DFT results

When Ge<sub>2</sub>BiGaS<sub>5</sub> (space group P3m1) is calculated with GW (G0W0@PBE), the computed smallest direct gap is 0.770 eV.
When zirconium titanium oxide (ZrTi<sub>3</sub>O<sub>8</sub>) (space group Cmmm) ([100], [010] shear strain component = +4.5%) is calculated with DFT-LDA, the effective mass of electrons is 0.89 m_0.
We ran DFT (PBEsol) on hafnium tin oxide (Hf<sub>3</sub>SnO<sub>8</sub>) (space group C2/c) (remark: doubtful: it includes the strain energy of another functional's geometry) and found that its energy relative to the ordered Amm2 structure is -4.013 meV atom⁻¹.
When TiMoN2 (space group P-6m2) (at 9 GPa) is calculated with PET-OMat-S (machine-learned potential) (remark: without LO-TO splitting), the highest-frequency Γ mode without LO–TO splitting is 637 cm⁻¹.